Computed values

an isolated pair of neutral Be and Zn atoms, lowest electronic state found, classical scattering by the repulsive part of the potential, Be striking Zn at rest, by laboratory energy; scalar-relativistic r2SCAN (remark: not checked against measurements); cross-section for nuclear stopping at an energy of 114 eV: 43.3 eV Å²; cross-section for nuclear stopping at an energy of 341 eV: 68.9 eV Å²; cross-section for nuclear stopping at an energy of 1138 eV: 96.0 eV Å²; cross-section for nuclear stopping at an energy of 3414 eV: 113 eV Å²
GaAs (F-43m), intrinsic stacking fault on (111), repeated every 46 Å; TASK on r2SCAN geometries (remark: not checked against measurements; a shift away from the gap comes only from the repetition); calculated narrowing of the energy gap E_g: 0.010 eV; VBM shift relative to the perfect crystal: 0.020 eV; ΔE_c relative to the perfect crystal (positive = higher in energy): 0.010 eV
a-InGaO (In:Ga = 1:1), In atom (neighbours O at 2.07, 2.08, 2.13, 2.17 and 2.31 Å; nearest metal Ga at 3.01 Å; 2.65 Å from the defect) at interstitial H (charge 0; as a hydroxyl; nearest metals Ga at 2.4 Å, Ga at 2.6 Å, In at 2.7 Å, In at 2.8 Å and Ga at 2.8 Å); HSE06 on r2SCAN geometries (remark: not checked against measurements; a learned potential made the glass; this method's Ga and In couplings were 30 to 70% too small in two measured radicals; the isotropic part lacks core polarization; this form is never the stable one in HSE06); ¹¹⁵In isotropic hyperfine coupling constant: 417 MHz; A_min(¹¹⁵In) (hyperfine principal value of smallest magnitude): 389 MHz; ¹¹⁵In HFCC (intermediate-magnitude principal component): 393 MHz; ¹¹⁵In hyperfine coupling tensor principal component (largest in magnitude): 471 MHz
rutile GeO₂ (P4₂/mnm), Ge monovacancy adjacent to an O monovacancy, charge -1, spin 1/2, about Cs symmetry, nucleus: Ge with 6 O at 1.78 to 1.95 Å, 3.34 Å from the atom with the most spin, mean of 2 alike; PBEsol on HSE06 geometries (remark: the isotropic part lacks core polarization); ⁷³Ge isotropic HF parameter a: 2.33 MHz; anisotropic ⁷³Ge hyperfine coupling constant b (A∥ = a + 2b): -0.04 MHz
MgAl2O4 spinel (Fd-3m), In on Mg's site; HSE; nearest-neighbor In-O distance (charge state +1): 1.99 Å; In dopant offset from the lattice site at q = +1: 0.00 Å; nearest-neighbor In-O distance (charge state 0): 2.09 Å; In dopant offset from the lattice site at q = 0: 0.00 Å; nearest-neighbor In-O distance (charge state -1): 2.18 Å; In dopant offset from the lattice site at q = -1: 0.01 Å
unsupported (001) nanosheet of 6 cation layers taken from the θ polymorph of Al₂O₃ (C2/m), hkl for a 11.8 × 2.9 × 5.6 Å cell, 2×1 in-plane cell, +2 HF per face per 34 Å²; r2SCAN+rVV10 (remark: not checked against measurements); effective coordination number (ECoN) of cation layer 1, counted from the surface (average of the two surfaces): 4.8; effective coordination number (ECoN) of cation layer 2, counted from the surface (average of the two surfaces): 4.9; effective coordination number (ECoN) of cation layer 3, counted from the surface (average of the two surfaces): 4.9
the aqueous cleavage of the Si-O bond of SiF3-OSi(OH)3 (a cluster model of SiO2) by HCl, 3 further explicit waters, etchant at 1 mol/L, its parts already together, associative path; LC-ωPBE-D3(BJ)/SMD//B3LYP-D4 (remark: this method missed its lab check; the change with temperature is unreliable); log10(k_Eyring/s⁻¹) per bond at 80 °C with 1 mol/L pre-associated etchant: 0.4
monolayer PtSe2 on a polar monolayer of CuInP2Se6, √3×√3 on 1×1 cells, rotated by 30°, the polar layer strained to fit, the polar layer's dipole towards PtSe2, which lies on its side with the Cu; rev-vdW-DF2 (remark: not checked against measurements); VBM energy with the top-side vacuum level set to zero: -5.823 eV; conduction band minimum relative to the top vacuum level: -4.769 eV
RhAl (Pm-3m), free-standing 0.63 nm thick (110) film, 3 atomic layers, with 8 N atoms/nm² adsorbed in an ordered layer on the top face; RPBE on rescaled r2SCAN geometries (remark: functionals differ widely on its moments); maximum atomic magnetic moment: 0.00 Bohr magnetons
wurtzite ZnO, Zn-site As, charge +2, spin 1/2, about C3v symmetry, nucleus: Zn with 4 O at 1.94 to 2.16 Å, 3.35 Å from the atom with the most spin, mean of 3 alike; PBEsol on HSE06 geometries (remark: this charge is never the stable one); eQV_zz/h (⁶⁷Zn): 28.0 MHz; net unpaired spin inside the atomic Voronoi polyhedron: 0.005 electrons
amorphous In₂O₃ (a-In₂O₃), In atom (with a share of the trapped electrons; neighbours O at 2.12, 2.19, 2.21 and 2.30 Å; nearest metal In at 2.99 Å; 3.92 Å from the defect) at interstitial H (charge -1; as a hydroxyl; nearest metals In at 2.6 Å, In at 2.7 Å, In at 2.7 Å, In at 3.2 Å and In at 3.2 Å); r2SCAN ΔSCF (remark: not checked against measurements; a learned potential made the glass; it may ionize in a larger cell; metals trap two of the electrons, and in HSE06 such forms are almost never as stable as charge +1; includes a lasting rearrangement of the glass; without the cell's charged background, about 0.2 eV higher per unit of positive charge); In 3d XPS binding energy shift vs. the mean over In atoms in the defect-free film: -0.54 eV
H-terminated Si(001)-(2×1) with a subsurface C neighbour (one atom, just below the reaction site), reaction PH3(g) + H* → PH2* + H2(g) (exchange with a surface group; the two bonds swap partners) at a surface Si atom, 2.36 nm² supercell; transition-state theory on r2SCAN+rVV10 (remark: not checked against measurements); base-10 logarithm of the per-site rate (s⁻¹, per free site) of barrier crossing from the gas at 1 Torr and 400 °C: -10.8; base-10 logarithm of the per-site rate (s⁻¹, per free site) of barrier crossing from the gas at 1 Torr and 600 °C: -7.6; base-10 logarithm of the per-site rate (s⁻¹, per free site) of barrier crossing from the gas at 1 Torr and 800 °C: -5.6; base-10 logarithm of the per-site rate (s⁻¹, per free site) of barrier crossing from the gas at 1 Torr and 1000 °C: -4.1
α-cristobalite SiO2(101) with 4.9 F per nm², after adsorbing 0.6 HF per nm², removal of one surface atom as SiF4(g), 1.63 nm² cell; HSE06//r2SCAN+rVV10 (remark: not checked against measurements; a rebuilt layer, which a real surface needn't reach; an upper bound); minimum removal energy over the sites sampled, any ligands coming from the surface: 4.61 eV
fluorinated (1̄11) face of monoclinic-phase HfO₂ carrying 18.3 fluorine atoms per square nanometer, C atom (bonded to H and 2 C) of intact adsorbed acetylacetone (enol), adsorbed at an areal density of 0.76/nm²; r2SCAN ΔSCF on r2SCAN+rVV10 geometries (remark: its lab check passed, but had no case like this; the surface is metastable, as it has a lower form; a bond of the surface opens); binding energy E_b of the carbon 1s level with respect to the vacuum level of the surface without adsorbates (calibrated to one measured line): 291.97 eV
isolated neutral Ta–W diatomic system, lowest of the calculated electronic states; scalar-relativistic r2SCAN; highest occupied molecular orbital energy at a separation of 1 Å: -2.79 eV; highest occupied molecular orbital energy at a separation of 1.1 Å: -2.88 eV; highest occupied molecular orbital energy at a separation of 1.2 Å: -3.01 eV; highest occupied molecular orbital energy at a separation of 1.3 Å: -3.21 eV; highest occupied molecular orbital energy at a separation of 1.4 Å: -3.50 eV; highest occupied molecular orbital energy at a separation of 1.5 Å: -3.86 eV
pristine Cu(111), tricarbonyl(trimethylenemethane)ruthenium adsorbed on a full inhibitor layer of pyridine (bound by pyridine → C5H4N* + ½ H2; 4.7 per nm²), less one molecule per cell,, surface cell area 1.48 nm²; transition-state theory on r2SCAN+rVV10 (remark: not checked against measurements; with estimated vibrations); Arrhenius E_a for molecular desorption at 250 °C: 0.48 eV; log10 of the attempt frequency for molecular desorption in s⁻¹ at 250 °C: 17.6; log10 of the rate constant for non-dissociative desorption in s⁻¹ at 150 °C: 11.8; log10 of the rate constant for non-dissociative desorption in s⁻¹ at 250 °C: 12.9
a-InZnO (In:Zn = 1:2), O atom (neighbours Zn at 1.97 Å (which has 4 O), Zn at 2.02 Å (4 O), Zn at 2.03 Å (4 O), In at 2.10 Å (4 O); 3.08 Å from the defect) at an O vacancy (charge +1; the missing O was bonded to 1 In and 3 Zn; nearest metals Zn at 1.7 Å, In at 1.8 Å, Zn at 2.2 Å, Zn at 2.7 Å and In at 3.2 Å); r²SCAN (remark: a learned potential made the glass; it may ionize in a larger cell; this form is never the stable one in HSE06); l = 0 component of the spin population in the atom's PAW augmentation sphere: 0.007 electrons; p-orbital spin population in the atom's PAW sphere: 0.073 electrons
a-InGaZnO (In:Ga:Zn = 4:1:1), In atom (bonded to 6 O at 2.07 to 2.35 Å), no defects, quench #4; r2SCAN with semicore states (remark: such values missed their lab check, which had only other elements; a learned potential made the glass; the sign means little, as η is near 1); ¹¹⁵In C_Q: 265 MHz
a 2-atom Mo cluster on monolayer 1T-PtSe2, lowest form found, unreacted with the surface; GGA-PBEsol (remark: the same calculation in r2SCAN+rVV10 missed its lab check; rests on an intact structure that is metastable against reacting with the surface; the program warned about an electronic state); binding energy per atom relative to isolated adatoms (positive = bound): 0.89 eV; reaction energy for cluster(N) → cluster(N−1) + isolated adatom, all adsorbed: 1.78 eV
MoClBr + O channel of gas-phase MoOClBr dissociation; PBE0-D3(BJ)//ωB97X-D3(BJ) (remark: not checked against measurements); 0 K bond dissociation energy: 6.43 eV
the aqueous cleavage of the Si-Si bond of SiH2(SiH3)-SiH3 (a cluster model of silicon) by F⁻, 1 further explicit water, etchant at 1 mol/L, associative path; PBE0-D3(BJ)/SMD//B3LYP-D4 (remark: this method missed its lab check; no saddle was found, so a constrained structure stands in for it; with so few waters the separated reactants lie too high, so the etchant seems too reactive); free energy of the Si–O bond-forming transition state TS3 relative to the isolated reactants at 25 °C: 70.7 kJ mol⁻¹
chemisorbed H atom on acac-modified Rh(111) (ligand density 1.3 nm⁻²), 1.57 nm² cell, acac: acetylacetonate; RPBE//rev-vdW-DF2 (remark: the same calculation in rev-vdW-DF2 missed its lab check on clean surfaces; the clean surface's cell may differ in width); change in adsorbate binding energy from the clean surface (positive = weakened, negative = strengthened): 0.02 eV
O vacancy with 2 N in place of 2 O beside it near the interface of amorphous Al2O3 on bixbyite In2O3(001), 0.1 angstroms inside the Al₂O₃ (amorphous) from interface 1; HISS (remark: one site in one model; includes a wider rearrangement of the stack; the same calculation in HSE06 missed its lab check); E(+3/+2) − E_V in bixbyite In₂O₃: 1.53 eV; E(+2/0) − E_V in bixbyite In₂O₃: 2.21 eV
isolated neutral Sr–Bi diatomic system, zero of energy at infinitely separated atoms, lowest electronic state obtained; scalar-relativistic PBE0 (remark: not checked against measurements); interatomic potential energy U(r) at r = 0.8 Å: 736.9 eV; interatomic potential energy U(r) at r = 0.9 Å: 459.2 eV; interatomic potential energy U(r) at r = 1 Å: 295.6 eV
InGaZnO₄ (amorphous, low density, 5.24 g/cm³), Zn atom (with a share of the trapped electrons; neighbours O at 1.92, 1.94 and 2.02 Å; nearest metal In at 2.64 Å; 1.94 Å from the defect) at an O vacancy holding one H (charge -1; as H on metal; the missing O was bonded to 1 In, 1 Ga and 1 Zn; nearest metals In at 1.5 Å, Ga at 1.7 Å, Zn at 1.9 Å, Zn at 3.4 Å and Zn at 3.4 Å); r²SCAN (remark: a learned potential made the glass; metals trap two of the electrons, and in HSE06 such forms are almost never as stable as charge +1); defect-induced increase in the s-electron population of the atom's sphere: 0.05
gaseous Ba(OH)⁻, anion of: hydroxobarium; ωB97M-V//ωB97X-D3(BJ); ground-state spin multiplicity (2S + 1): 1
CH₃C adsorbed on the (100) facet of RuAl with Al as the terminating layer; rev-vdW-DF2 (remark: this method missed its lab check); formation energy ΔE_f with respect to gaseous CH₄ and H₂: 2.73 eV
formation of SiHBr₂* and an adsorbed bromine atom from SiHBr₃* on silicon-terminated C49-type TiSi₂(021) (Miller indices for a < c < b); harmonic transition-state theory on RPBE//rev-vdW-DF2 (remark: the saddle is mainly another motion than the bond's breaking; further bonds break past the saddle); log10 of the reverse rate constant in s⁻¹ at 300 °C, per site at unit coverages: 0.8; base-10 logarithm of the reactive sticking coefficient at 300 °C: -11.0
gaseous SiH2(NMe3), name: dihydrido(trimethylamine)silicon; ωB97M-V//ωB97X-D3(BJ) (remark: not checked against measurements); ionisation energy (vertical): 7.24 eV; first adiabatic ionization energy: 6.65 eV
intermediate in the aqueous cleavage of the Si-O bond of Si(C3H7)(OH)2-OSiH3 (a cluster model of a low-k film or a silane's monolayer) by water (helped by H3PO4), 3 further explicit waters, etchant at 1 mol/L, associative path; at this point: adduct; ωB97M-V/SMD//B3LYP-D4; Si-O Wiberg bond order (bond to the leaving group): 0.60; IAO charge on the central Si atom: 1.78 e; leaving O atom charge (IAO): -1.03 e
gas-phase reaction Si(NMe2)3(NEtMe) → SiH(NMe2)3 + MeN=CHMe; transition-state theory on PBE0-D3(BJ) (remark: not checked against measurements); log10 k∞ (s⁻¹) at 200 °C: -21.0; log10 k∞ (s⁻¹) at 300 °C: -15.0; log10 k∞ (s⁻¹) at 400 °C: -10.9
thermal ALD of RuSi on Ru/Si-terminated CsCl-type RuSi(110) from Ru(tmm)(CO)3, then Si3H8, doses: 10 Pa for 2 s then 100 Pa for 10 s, with 5 s purges, tmm: trimethylenemethane; a mean-field microkinetic model on r2SCAN+rVV10//rev-vdW-DF2 (worse than guessing on published processes) (remark: this model missed its lab check; the model has no sink for the precursor's carbon, so any that stays limits growth; no growth of RuSi, with solid SiC favoured; that may be false, as this functional puts deposition too far uphill); net growth per cycle (GPC) of Ru at 100 °C: 0.00 atoms/nm²; net growth per cycle (GPC) of Si at 100 °C: 0.00 atoms/nm²